Crystal; System; Functional; Remark; Energy relative to the wurtzite-type (B4) structure [meV per formula unit]
strontium and silicon co-doped zinc blende AlN, 12.5 at.% Sr and 12.5 at.% Si on the cation sublattice; zero external stress, random alloy modelled by one Al36Sr6Si6N48 SQS; HSE06 on r2SCAN+rVV10 geometries; not checked against measurements; 32.6
zinc blende Al0.67Sc0.33N with Mg on 2.08% of the cation sites and Si on 2.08% of the cation sites; stress-free, one quasi-random Al30Sc16SiMgN48 cell; HSE06 on r2SCAN+rVV10 geometries; not checked against measurements; 106.9
magnesium and tungsten co-doped zinc blende AlN, 25 at.% Mg and 8.33 at.% W on the cation sublattice; zero external stress, random alloy modelled by one Al32Mg12W4N48 SQS; r2SCAN+rVV10; not checked against measurements; 1.9
Ga+Y co-substituted rocksalt AlN (cation-site fractions: 8.33% Ga, 8.33% Y); zero external stress, random alloy modelled by one Al40Ga4Y4N48 SQS; HSE06 on r2SCAN+rVV10 geometries; the same calculation in r2SCAN+rVV10 missed its lab check; 376.8
rock salt Zn0.67Mg0.33O with S on 4.17% of the anion sites; stress-free, one quasi-random Zn32Mg16O46S2 cell; r2SCAN+rVV10; this method missed its lab check; 64.0
layered hexagonal (held flat) ZnO with Ti on 4.17% of the cation sites and compensating vacancies on 4.17% of the cation sites; stress-free, one quasi-random Zn44Ti2O48 cell; DFT (PBEsol); not checked against measurements; 83.4
zinc-blende-phase Al0.75Sc0.25N alloyed with P on 2.08% of the anion sublattice; zero external stress, random alloy modelled by one Al36Sc12PN47 SQS; DFT-LDA; not checked against measurements; 97.4
planar-constrained layered-hexagonal Al0.67Sc0.33N:As (As on 2.08% of anion sites); zero external stress, random alloy modelled by one Al32Sc16N47As SQS; DFT (r2SCAN); not checked against measurements; 136.2
rock salt GaN with Mg on 16.7% of the cation sites and Sn on 16.7% of the cation sites; stress-free, one quasi-random Ga32Mg8Sn8N48 cell; DFT-LDA; the same calculation in r2SCAN+rVV10 missed its lab check; 538.2
zinc blende BeO with Mg on 25% of the cation sites; stress-free, one quasi-random Be36Mg12O48 cell; DFT (r2SCAN); not checked against measurements; 52.0
Al0.67Sc0.33N in the sodium chloride structure with Zn occupying 8.33% of the cation positions and O occupying 8.33% of the anion positions; zero external stress, random alloy modelled by one Al28Sc16Zn4N44O4 SQS; DFT (r2SCAN); the same calculation in r2SCAN+rVV10 missed its lab check; 163.8
magnesium and tin co-doped zinc blende GaN, 25 at.% Mg and 25 at.% Sn on the cation sublattice; zero external stress, random alloy modelled by one Ga24Mg12Sn12N48 SQS; DFT-LDA; not checked against measurements; 16.0
Zn+Zr co-substituted rocksalt Al0.75Sc0.25N (cation-site fractions: 4.17% Zn, 4.17% Zr); zero external stress, random alloy modelled by one Al32Sc12Zr2Zn2N48 SQS; DFT-LDA; the same calculation in r2SCAN+rVV10 missed its lab check; 57.1
vacancy-compensated La-doped ZnO in the layered hexagonal phase, kept flat, with 8.33% La and 4.17% vacancies per cation site; zero external stress, random alloy modelled by one Zn42La4O48 SQS; DFT (PBEsol); not checked against measurements; 120.2
Mg+Si co-substituted rocksalt Al0.75Sc0.25N (cation-site fractions: 4.17% Mg, 4.17% Si); zero external stress, random alloy modelled by one Al32Sc12Si2Mg2N48 SQS; DFT-LDA; the same calculation in r2SCAN+rVV10 missed its lab check; 65.7
layered h-Al0.67Sc0.33N (constrained flat) doped with 8.33 cat.% Hf and with C on 8.33% of the anion sites; zero external stress, random alloy modelled by one Al28Sc16Hf4C4N44 SQS; DFT (PBEsol); not checked against measurements; 40.1
layered hexagonal (held flat) GaN with Sr on 8.33% of the cation sites and Si on 8.33% of the cation sites; stress-free, one quasi-random Ga40Sr4Si4N48 cell; r2SCAN+rVV10; not checked against measurements; 459.2
Li+Y co-substituted rocksalt ZnO (cation-site fractions: 4.17% Li, 4.17% Y); zero external stress, random alloy modelled by one Zn44Li2Y2O48 SQS; HSE06 on r2SCAN+rVV10 geometries; the same calculation in r2SCAN+rVV10 missed its lab check; 216.8